DFT results

PdAgF4 [C2/m, No. 12]; PBEsol (remark: without LO-TO splitting); highest phonon wavenumber at q = 0 (without LO–TO splitting) 514 cm-1
HfZr2Cu [P4/mmm]; MACE-MPA-0 (machine-learned potential) (remark: without LO-TO splitting); highest phonon wavenumber at q = 0 (without LO–TO splitting) 151 cm-1
In2Ga2S3Se [Cm, No. 8]; SevenNet-0+D3(BJ) (machine-learned potential) (remark: without LO-TO splitting); highest phonon wavenumber at q = 0 (without LO–TO splitting) 314 cm-1
Ni8SnAs2 [P-1, No. 2]; PET-OMat-S (machine-learned potential) (remark: without LO-TO splitting); highest phonon wavenumber at q = 0 (without LO–TO splitting) 310 cm-1